Calculated properties

protonolysis reaction SiH$_{2}$Cl$_{2}$(g) + CH$_{3}$CH(CH$_{3}$)OH(g) → SiH$_{2}$ClOCH(CH$_{3}$)$_{2}$(g) + HCl(g) by PBE0-D3(BJ)//ωB97X-D3(BJ) → H(products) − H(reactants) at 298 K -11.6 kJ/mol
gas-phase reaction Ru(chd)(CO)3 → Ru(CO)3 + chd, chd: 1,3-cyclohexadiene by CCSD(T)//PBE0-D3(BJ) (remark: not checked against measurements) → 298 K enthalpy of reaction 283.1 kJ/mol
the gas-phase reaction InH2(vinyl) → InH + C2H4 by ωB97M(2)//PBE0-D3(BJ) (remark: not checked against measurements) → molar enthalpy of reaction, Δ_rH_m, at 298 K -11.7 kJ/mol
the gas-phase reaction BH2N(C(CH3)(NCH(CH3)2))(CH(CH3)2) → CH3CH(CH3)NC(CH3)NC(CH3)CH3 + BH3 by ωB97M-V//PBE0-D3(BJ) (remark: not checked against measurements) → 298 K enthalpy of reaction 235.0 kJ/mol
gas-phase reaction Hdmap → CH3N(CH2)CH3 + CH3CHOH, Hdmap: 1-dimethylamino-2-propanol by r2SCAN+rVV10//PBE0-D3(BJ) (remark: not checked against measurements) → 298 K enthalpy of reaction 298.5 kJ/mol
gas-phase reaction Bi(OtBu)3 + NH3 → Bi(NH2)(OtBu)2 + tBuOH by ωB97M(2)//PBE0-D3(BJ) (remark: not checked against measurements) → molar enthalpy of reaction, Δ_rH_m, at 298 K 39.3 kJ/mol
gas-phase reaction TeHMe → Te + CH4 by PBE0-D3(BJ) (remark: not checked against measurements; spin-orbit coupling is treated only roughly) → molar enthalpy of reaction, Δ_rH_m, at 298 K 66.2 kJ/mol, reaction entropy at 298 K and 1 bar 90 J/(mol K)
gas-phase reaction Cd(NEtMe)2 → CdH(NEtMe) + MeN=CHMe by ωB97M-V//PBE0-D3(BJ) in PySCF (remark: not checked against measurements) → molar enthalpy of reaction, Δ_rH_m, at 298 K 44.7 kJ/mol
gas-phase reaction AlMe2(nPr) → AlHMe2 + propene by ωB97M-V//PBE0-D3(BJ) (remark: not checked against measurements) → molar enthalpy of reaction, Δ_rH_m, at 298 K 111.3 kJ/mol, reaction free energy at 298 K and 1 bar 65 kJ/mol, reaction free energy at 500 K and 1 bar 31 kJ/mol, reaction free energy at 700 K and 1 bar -2 kJ/mol
gas-phase reaction Zr(nPr)Cl3 → ZrHCl3 + propene by ωB97M(2)//PBE0-D3(BJ) (remark: not checked against measurements) → molar enthalpy of reaction, Δ_rH_m, at 298 K 133.7 kJ/mol
gas-phase reaction HCl + Si(OSiH3)3 → H + SiCl(OSiH3)3, second reactant: a molecular model of an E′ centre, which is a threefold Si with an unpaired electron; surface modeled: silica by PBE0-D3(BJ)//ωB97X-D3(BJ) (remark: not checked against measurements) → H(products) − H(reactants) at 298 K -67.6 kJ/mol
gas-phase reaction WO2(NMe2)2 → WO2H(NMe2) + MeN=CH2 by r2SCAN-D4//PBE0-D3(BJ) (remark: not checked against measurements) → molar enthalpy of reaction, Δ_rH_m, at 298 K 181.9 kJ/mol
gas-phase reaction Zn(OEt)2 → ZnH(OEt) + MeCHO by PBE0-D3(BJ) (remark: not checked against measurements) → molar enthalpy of reaction, Δ_rH_m, at 298 K 85.1 kJ/mol, reaction entropy at 298 K and 1 bar 174 J/(mol K)
gas-phase reaction N2O → N2 + O by RPBE//PBE0-D3(BJ) (remark: not checked against measurements) → 298 K enthalpy of reaction 228.9 kJ/mol
gas-phase reaction Ni(dmamp)2 + H2 → NiH(dmamp) + Hdmamp, dmamp: 1-dimethylamino-2-methyl-2-propoxo by r2SCAN-D4//PBE0-D3(BJ) (remark: not checked against measurements; a ground state's spin is unsure; the program warned about an electronic state) → molar enthalpy of reaction, Δ_rH_m, at 298 K 171.1 kJ/mol
gas-phase reaction SiCl(CH3)3 + SiH(OSiH3)3 → SiH(CH3)3 + SiCl(OSiH3)3, second reactant: a molecular model of a hydride; surface modeled: silica by CCSD(T)//ωB97X-D3(BJ) (remark: not checked against measurements) → H(products) − H(reactants) at 298 K 8.3 kJ/mol